DFT results

Si dangling bond (backed by three N) with added Cl near the interface of SiO2 on Si3N4, 6.8 Å into the amorphous Si3N4 from interface 1 / HISS (remark: one site in one model; shallow levels aren't counted; a lower structure may be missing; the passivant doesn't stay bonded at the defect; the defect moves or rebonds away from this site) / stable charge state q at EF = EV (amorphous Si3N4) 2 e / charge state of lowest formation energy at the conduction band minimum of amorphous Si3N4 0.00 e